Calculated properties

Calculations on migration of the tungsten interstitial in θ-Al2O3 (C2/m, no. 12) (path: the lowest for long-range travel along one line, charge +2) with hybrid DFT (HSE06) (remark: not checked against measurements) yield an E_mig of 1.18 eV.

With RPBE, we obtain for the Ta adatom on the Si-terminated C40 TaSi2(10-10) surface (lowest-energy surface reconstruction found within the (1×1) cell) (remark: the same calculation in r2SCAN missed its lab check on pure metals' adatoms; its lowest form is Ta on Si's site plus Si adatom; a lower path may exist; may not be converged with the cell's size; this form of the face wouldn't be stable in equilibrium) an energy barrier to migration parallel to [010] of 1.42 eV, an activation energy for diffusion along [010] (formation + migration), stoichiometric crystal at 300 °C of 2.96 eV and a relative saddle energy (path ∥ [010], unreconstructed defect taken as zero) of 0.85 eV.

Calculations on migration of the fluorine interstitial in MnP-type NiSi (Pnma, no. 62) (path: the lowest for long-range travel along one line) with RPBE (remark: not checked against measurements) yield an E_mig of 0.61 eV.

With DFT (r2SCAN), we obtain for vacancy-mediated aluminum diffusion in Nb (Im-3m, no. 229) (substitutional on the Nb site, paired with V_Nb) (remark: not checked against measurements) a 3D migration barrier of 0.94 eV, an E_saddle,max (solute hops) − E_min (solute–vacancy pair) of 0.94 eV and a binding energy of the solute–vacancy pair (positive values mean binding) of 0.31 eV.